Calculated properties

* Co3Se4 in C2/c, (100) surface: r2SCAN meta-GGA ionization potential (IP) 5.72 eV